According to r2SCAN meta-GGA, CaYCuSe3 [P21/m, monoclinic] has an average electron effective mass of 0.50 m_e.
At the r2SCAN meta-GGA level, KFePt3O8 [Cm, monoclinic] shows an average electron effective mass of 9.80 m_e.
At the r2SCAN meta-GGA level, AcTc2O8Br [C2/m] shows an average electron effective mass of 1.90 m_e.
According to r2SCAN+rVV10, ordered Rb2Se0.5S0.5 [R-3m, rhombohedral] has an average electron effective mass of 0.35 m_e.
According to r2SCAN+rVV10, ZnHSe [C2/m, monoclinic] has an average electron effective mass of 0.24 m_e.
At the r2SCAN meta-GGA level, AmI2·2H2O [C2/c, monoclinic] shows an average electron effective mass of 0.28 m_e.
According to r2SCAN meta-GGA, Li5MnH8 [Cmmm] has an average electron effective mass of 3.70 m_e.
At the r2SCAN+rVV10 level, C17H12F3NO2 [P-1] shows an average electron effective mass of 7.80 m_e.
According to r2SCAN meta-GGA, TlSc(SeO4)2 [C2/m, monoclinic] has an average electron effective mass of 1.10 m_e.
According to r2SCAN meta-GGA, TlCaRhF6 [Imma, orthorhombic] has an average electron effective mass of 2.30 m_e.
At the r2SCAN meta-GGA level, CaMgSi [F-43m, cubic] shows an average electron effective mass of 0.39 m_e.
According to r2SCAN+rVV10, C6H17AsN2O5 [P-1, triclinic] has an average electron effective mass of 0.90 m_e.
At the r2SCAN+rVV10 level, Na3PmAc2Te6 [C2/m] shows an average electron effective mass of 0.47 m_e.
At the r2SCAN+rVV10 level, K2TiI2Br4 [C2/m, monoclinic] shows an average electron effective mass of 2.80 m_e.
According to r2SCAN+rVV10, C10H8N2O4S [P-1, triclinic] has an average electron effective mass of 3.40 m_e.
At the r2SCAN+U level, NaCrF6 [P-1] shows an average electron effective mass of 12.00 m_e.